Calculated properties

Crystal	Symmetry	System	Method	Result
tetragonal AuPb3	No. 121	-	DFT (r2SCAN)	shear modulus 12 GPa; Young's modulus 33 GPa
orthorhombic LaY2Pd	No. 62	-	DFT (r2SCAN)	density 5.87 g/cm³; energy above competing phases 12 meV/atom; cohesive energy 4.53 eV/atom; states at Fermi level 0.73 per eV per atom
tetragonal ordered Mg0.25Zn0.75Te	No. 121	-	strained cells' levels (r2SCAN, without spin-orbit coupling)	holes' deformation potential 1.3 eV
monoclinic TiV5C6	No. 12	-	DFT (r2SCAN)	volume 9.1 Å³ per atom
Hf3Sn	Cmcm	(001) surface	DFT (r2SCAN)	work function 4.22 eV
spinel Lu2CdSe4	-	start: r²SCAN	G₀W₀@r2SCAN	least direct gap by G0W0 from r2SCAN 2.04 eV; excess of the least direct gap over the band gap by G0W0 from r2SCAN 0.00 eV
hexagonal LaPd2In	No. 194	(10-13) surface plane	DFT (r2SCAN)	work function 3.30 eV
triclinic Y4Zr3O12	No. 2	(1-20) surface plane	DFT (r2SCAN)	surface energy 1.10 J/m²
monoclinic CuTaO3	No. 12	-	Boltzmann equation in r2SCAN+U	share of the lattice thermal conductivity that is tunnelling between modes at 300 K by the Boltzmann equation in r2SCAN+U 10.38 %; ratio of the best direction's lattice thermal conductivity to the worst's at 300 K by the Boltzmann equation in r2SCAN+U 2.82; lattice thermal conductivity in its worst direction at 300 K by the Boltzmann equation in r2SCAN+U 1.81 W/(m K); mean width of the phonons, as a share of their frequency, at 300 K by the Boltzmann equation in r2SCAN+U 2.95 %; mean lattice thermal conductivity in r2SCAN+U at 300 K 3.10 W/(m K)
monoclinic Ti3TaC	No. 12	-	DFT (r2SCAN)	volume 15.1 Å³ per atom
tetragonal Ag2BeSiTe4	No. 82	-	HSEsol	computed band gap 1.72 eV
rhombohedral CsInI2	No. 166	temperature: 600, bands: hse06, carriers: electrons, doping: 19	perturbation theory (r2SCAN)	electronic permittivity, as AMSET was given it 3.9